ScAgGa (No. 157), neutral Sc-on-Ga antisite defect, 27 atoms per supercell
functional: DFT (PBEsol)
DOS near EF (about ±0.4 eV): 0.570 states/eV per atom